S-for-Si substitution at the (111) twin interface in MnP-type NiSi (Si substitutional site, 1.6 Å off the boundary plane, 1 solute/1.14 nm²) was studied in r²SCAN (remark: not checked against measurements), where its bulk-to-segregation-site energy difference for the solute, substitutional in bulk NiSi as reference (negative = exothermic segregation) equals -0.48 eV.